First-principles data

r²SCAN+rVV10 gives In3AlAs4 (I-42m) an energy of formation of -0.42 eV/atom.

r2SCAN gives Sc5Pt4Si6 (Immm) an energy of formation of -1.16 eV/atom.